Calculated properties

[RPBE//r2SCAN+rVV10] F-covered amorphous Al2O3 (7.2 F atoms/nm²), reaction Al* + F* + CH3OH(g) → Al(OCH3)* + HF(g) at a top Al atom (originally bonded to 2 O and 2 F), 1.11 nm² surface cell (remark: not checked against measurements; one patch of a glass that a learned potential made; the surface is metastable, as it has a lower form): energy change on ligand uptake = 0.70 eV
[rev-vdW-DF2//r2SCAN+rVV10] five-coordinate site of α-AlF3(01-12), reaction Al(acac)* + F* + Sn(acac)2(g) → Al(acac)2* + SnF(acac)(g) at a top Al atom (originally bonded to 5 F), 1.92 nm² surface cell (remark: not checked against measurements; a state may be metastable): energy change on ligand uptake = 0.21 eV
[ωB97M-V//r2SCAN+rVV10] HfF4(100) with a single HfF4 unit added, reaction Hf* + F* + H2(g) → HfH* + HF(g) at the added Hf atom (originally bonded to 6 F), 1.52 nm² surface cell (remark: not checked against measurements): energy change on ligand uptake = 1.95 eV
[ωB97M-V//r2SCAN+rVV10] chlorinated monoclinic HfO2(-111), with 9.2 Cl per nm², reaction HfBr* + Cl* + HBr(g) → HfBr2* + HCl(g) at a top Hf atom (originally bonded to 4 O and 3 Cl), 1.31 nm² cell (remark: not checked against measurements; includes the strain of a crowded layer; may include a rearrangement of the surface): energy change on ligand uptake = -0.01 eV
[HSE06-D3(BJ)//r2SCAN+rVV10] (-111) surface of β-ZrF4, reaction ZrCl2* + F* + HCl(g) → ZrCl3* + HF(g) at a top Zr atom (originally bonded to 6 F), 1.80 nm² surface cell (remark: not checked against measurements; a state may be metastable): energy change on ligand uptake = 0.35 eV